[r2SCAN meta-GGA] InGaZnO4 quenched into the amorphous state at 270 K ps⁻¹, O atom (bonded to 2 Ga and 2 Zn; 3.51 Å from the defect) at an O vacancy (charge +2; the missing O was bonded to 2 Ga and 1 Zn; nearest metals Ga at 2.1 Å, Ga at 2.7 Å, Zn at 2.7 Å, Ga at 3.4 Å and Zn at 3.9 Å) (remark: such values missed their lab check; a learned potential made the glass): ¹⁷O C_Q = 1.81 MHz, electric field gradient asymmetry parameter = 0.83